DFT results

* 5-layer stack of WS2 in AbA CaC AbA BcB CbC stacking, sites lettered from the bottom, anions in capitals: optB86b-vdW (remark: not checked against measurements) valence band edge referenced to the upper vacuum level -5.374 eV, E_CBM − E_vac (top side) -4.277 eV
* a parallel bilayer of MgCl2 on H-MoTe2 in AbA CaB stacking, sites lettered from the bottom, anions in capitals, strained to a common lattice: HSE06 on r2SCAN+rVV10 geometries (remark: not checked against measurements) valence band maximum at the K point with respect to the top-surface vacuum level -5.096 eV, layer 1 character of the valence-band maximum (bottom layer = 1) 100 %, layer 2 character of the valence-band maximum (bottom layer = 1) 0.00 %, vacuum-aligned CBM at K (top-side vacuum reference) -3.653 eV, fraction of the CBM state localized on layer 1 from the bottom 100 %, fraction of the CBM state localized on layer 2 from the bottom 0.00 %